Computed values

Within r2SCAN meta-GGA, a (113)-oriented surface of Li₂BaMg₁₀ in Fmmm, No. 69 is found to have a work function of 3.29 eV.
A (131)-oriented surface of YCo₃Ni₂ in Cmmm, No. 65 was studied in r2SCAN meta-GGA, where its work function equals 4.05 eV.
The (103) surface of TiW3 in Immm was studied in r2SCAN meta-GGA, where its work function equals 3.90 eV.
A (100)-oriented surface of ThRhSi₃ in I4mm, No. 107 was studied in r2SCAN meta-GGA, where its work function equals 3.93 eV.
Within r²SCAN+rVV10, a (10-10)-oriented surface of Zr₂GeTe in P6₃/mmc, No. 194 is found to have a work function of 4.00 eV.
Within r²SCAN+D4, the (0001) surface of BiTe in P-3m1 is found to have a work function of 4.58 eV.
Within r2SCAN meta-GGA, a (201)-oriented surface of ZrTi₃C₄ in Cmmm, No. 65 is found to have a work function of 4.36 eV.
A (103)-oriented surface of HoFe₂B₂ in I4/mmm, No. 139 was studied in r2SCAN meta-GGA, where its work function equals 3.31 eV.
The (100) surface of Fe5Al2Si in I4/mmm was studied in r2SCAN meta-GGA, where its work function equals 4.66 eV.
Within r2SCAN meta-GGA, a (001)-oriented surface of telluropalladinite (Pd₉Te₄) is found to have a work function of 4.68 eV.
A (2-1-11)-oriented surface of MoAlSi in P3₂12, No. 153 was studied in r2SCAN meta-GGA, where its work function equals 4.50 eV.
Within r2SCAN meta-GGA, a (100)-oriented surface of FeSi-type ZrSb is found to have a work function of 4.06 eV.
A (001)-oriented surface of TiW₂Si₆ in C222, No. 21 was studied in r2SCAN meta-GGA, where its work function equals 4.44 eV.
A (010)-oriented surface of TaNbCu₂Al₂ in Amm2, No. 38 was studied in r2SCAN meta-GGA, where its work function equals 4.50 eV.
Within r2SCAN meta-GGA, a (111)-oriented surface of Hf₃TaRu₄ in P4/mmm, No. 123 is found to have a work function of 3.99 eV.
Within r²SCAN+rVV10, the (061) surface of Ta3NbB in Cmcm is found to have a work function of 4.55 eV.